V6RhGa (space group Pm-3, No. 200); HSE06; density of states within about 0.2 eV of the Fermi level: 0.715 states/eV per atom; shear modulus (Hill average): 87.88 GPa; Young's modulus (Hill average): 232.7 GPa; elastic constant C11: 384.5 GPa; elastic constant C12: 138.3 GPa; elastic constant C44: 69.94 GPa
ZnHgIn2F10 (space group P-1); WC (remark: doubtful: it includes the strain energy of another functional's geometry); energy of formation: -2.15 eV/atom
SrCaAlGa (space group F-43m, No. 216); HSE06; volume: 27.8 Å³/atom
NiCo2Al3 (space group P4/mmm, No. 123); MS2 (remark: doubtful: it includes the strain energy of another functional's geometry); energy of formation: -0.64 eV/atom
CdI2-type vanadium diiodide, uniaxial [1-100] strain of +3%, laterally clamped; GAM; largest spin moment on one atom: 2.810 μB
K2Na2SnO4 (space group C2/m, No. 12); DD-r2SCANH; calculated smallest direct gap: 4.218 eV
PdAl2 (space group I4/mmm, No. 139); optPBE-vdW; lowest optical phonon at the zone centre (negative if imaginary): 156.6 cm⁻¹
InGa5As6 (space group P31m, No. 157), [11-20] axis strained uniaxially by +3%; HSE06 (remark: without LO-TO splitting); top optical phonon: 265 cm-1
Au2AgZn (space group P4mm, No. 99); PBEsol; lowest optical phonon at the zone centre (negative if imaginary): 71.82 cm⁻¹; resistivity from phonons at 300 K (in the basal plane): 6.098 μΩ cm; resistivity from phonons at 300 K (along c): 7.115 μΩ cm; electron-phonon coupling constant λ: 0.353; electrons' mean free path at 300 K: 14.69 nm
RbLiCu2Br4 (space group I222, No. 23); HSEsol; volume: 28.7 Å³/atom
MgCa2F6 (space group P-31m, No. 162), [0001] axis strained uniaxially by +3%; r2SCAN; volume: 13.6 Å³/atom
InGaCdO4 (space group Imma, No. 74); LDA; energy of formation: -1.75 eV/atom